Simulation summary

We ran r2SCAN on the (100) Co9Fe5NiSi5 surface (space group P2_1) (remark: on (100), O next to Fe, H to Co, Fe and Ni) and found that its barrier to splitting adsorbed H2O in r2SCAN is 0.78 eV, its barrier to splitting gaseous H2O in r2SCAN is 0.20 eV and its transition-state energy for splitting H2O in r2SCAN is 0.2 eV.

We ran r2SCAN on the (010) Ba3O10RuSn2Sr surface (space group Cmmm) (remark: on (010), O next to Ba and Sr, H to Ba, O and Sr) and found that its barrier to splitting adsorbed H2O in r2SCAN is 0.06 eV and its transition-state energy for splitting H2O in r2SCAN is -0.97 eV.

When the (0001) surface of Ta2GaC MAX phase (space group P63/mmc) is calculated with r2SCAN (remark: on the Ta side of (0001), next to Ta), the barrier to splitting adsorbed H2O in r2SCAN is 0.35 eV, the energy of H2O's fragments side by side in r2SCAN is -2.83 eV and the transition-state energy for splitting H2O in r2SCAN is -0.42 eV.

When the (100) S2Sc5Se6 surface (space group P4_332) is calculated with r2SCAN (remark: on (100), O next to Sc, H to S), the barrier to splitting adsorbed H2O in r2SCAN is 0.66 eV, the transition-state energy for splitting H2O in r2SCAN is -0.45 eV and the energy of H2O's fragments side by side in r2SCAN is -1.11 eV.

When the (131) Ir3Si surface (space group Cmcm) is calculated with r2SCAN (remark: on (131), O nearest to Si, H to Ir), the barrier to splitting adsorbed H2O in r2SCAN is 0.31 eV and the transition-state energy for splitting H2O in r2SCAN is -0.31 eV.

We ran r2SCAN on the (112) AlAuPd6 surface (space group P4/mmm) (remark: on (112), nearest to Al and Pd) and found that its barrier to splitting adsorbed H2O in r2SCAN is 0.50 eV, its barrier to splitting gaseous H2O in r2SCAN is 0.03 eV, its energy of H2O's fragments side by side in r2SCAN is -0.94 eV and its transition-state energy for splitting H2O in r2SCAN is 0.03 eV.

When the (112) AlPt6Zn surface (space group P4/mmm) is calculated with r2SCAN (remark: on (112), O next to Al, H to Pt), the barrier to splitting adsorbed H2O in r2SCAN is 0.49 eV, the transition-state energy for splitting H2O in r2SCAN is -0.08 eV and the energy of H2O's fragments side by side in r2SCAN is -0.79 eV.

We ran r2SCAN on the (001) C3Hf8N4 surface (space group C2/m) (remark: on the Hf4CN3 side of (001), O next to Hf, H to C and Hf) and found that its barrier to splitting adsorbed H2O in r2SCAN is 0.15 eV and its transition-state energy for splitting H2O in r2SCAN is -0.64 eV.

We ran r2SCAN on the (001) Au4C6Nb2Ta7 surface (space group P2/m) (remark: on the first side of (001), next to Au) and found that its barrier to splitting adsorbed H2O in r2SCAN is 1.45 eV, its barrier to splitting gaseous H2O in r2SCAN is 1.15 eV, its energy of H2O's fragments side by side in r2SCAN is 0.31 eV and its transition-state energy for splitting H2O in r2SCAN is 1.15 eV.

When the (111) surface of NiPt6Al (space group Fm-3m) is calculated with r2SCAN (remark: on the Pt3Al side of (111), O next to Al, H to Pt), the barrier to splitting adsorbed H2O in r2SCAN is 0.44 eV, the transition-state energy for splitting H2O in r2SCAN is -0.07 eV and the energy of H2O's fragments side by side in r2SCAN is -0.49 eV.

We ran r2SCAN on the (10-12) surface of ScHf2N3 (space group P-3m1) (remark: on (10−12), O next to Sc, H to N and Sc) and found that its barrier to splitting adsorbed H2O in r2SCAN is 0.21 eV and its transition-state energy for splitting H2O in r2SCAN is -0.48 eV.

When the (011) surface of Pt4Cu2ZnAl (space group Cmmm) is calculated with r2SCAN (remark: on (011), O next to Al, H to Pt), the barrier to splitting adsorbed H2O in r2SCAN is 0.45 eV and the transition-state energy for splitting H2O in r2SCAN is -0.23 eV.